A Zn atom (bonded to 4 O at 1.89 to 2.01 Å) in amorphous In-Ga-Zn oxide (In:Ga:Zn = 1:2:1) (defect-free, quenched sample 2) was studied in LAK on r²SCAN geometries (remark: such values missed their lab check; a learned potential made the glass), where its C_Q (e²qQ/h) of ⁶⁷Zn equals 29.3 MHz.